First-principles data

Crystal; Symmetry; Case; Method; Remark; Result
trigonal Mn2 O6 Zn1; P-31m; (10-10) surface plane, film thickness 12.4 Å; DFT (r2SCAN); -; surface energy 0.3 J/m2
tetragonal Ca1 Co1 F4; I4_1/a; (101) surface plane, film thickness 9.4 Å; PBEsol+U; -; largest spin moment on one atom 2.745 μB
Ta3B2As; P63/mmc; neutral As-on-B antisite, 36-atom cell; DFT (PBEsol); -; density of states within about 0.4 eV of the Fermi level 0.243 states/eV per atom
layered LiMoO2; R-3m; neutral Li-on-Mo antisite, 28-atom cell; r2SCAN+SOC; -; density of states within about 0.4 eV of the Fermi level 0.198 states/eV per atom
tetragonal Ba1 Bi1 Y1; I4/mmm; (100) surface plane, film thickness 9.8 Å; DFT (r2SCAN); -; work function 2.9 eV
tetragonal Na2 Se4 Si1 Zn1; I-4; (100) surface plane, film thickness 10.0 Å; hybrid DFT (HSE06); -; theoretical band gap 3.2 eV
orthorhombic Ce1 Ga6 Ir2 La1; Amm2; -; DFT (r2SCAN); doubtful; density of states within about 0.4 eV of the Fermi level 1.062 states/eV per atom
rhombohedral Ag3 Cu1 Ge4 P4 S4; R3m; -; DFT (PBEsol); -; "elastic constant C33 144.8 GPa; elastic constant C44 28.50 GPa; highest zone-centre vibration of the computed cell 410.0 cm⁻¹; energy of mixing from CuGePS and AgGePS in the R3m structure 11.61 meV/atom; Poisson's ratio (Hill average) 0.346; longitudinal speed of sound in a polycrystal 4.843 km/s"
trigonal Ag1 Cu2 Pd3; P-3m1; -; EAM (force field); without LO-TO splitting; top optical phonon 234 cm-1
tetragonal H6 N1 O4 P1; I-42d; Si on the P site, substituted fraction x = 1/4; DFT (PBEsol); doubtful: the cell's symmetry or starting geometry may have kept it from a lower structure; largest spin moment on one atom 0.103 μB
orthorhombic ordered FrBr0.8I0.2; Immm; -; HSEsol; -; mean electron mass 0.34 m_e
monoclinic Hf1 Nb1 Ni1 Si2; C2/m; neutral interstitial Hf, supercell of 30 atoms; DFT (r2SCAN); -; density of states within about 0.4 eV of the Fermi level 0.423 states/eV per atom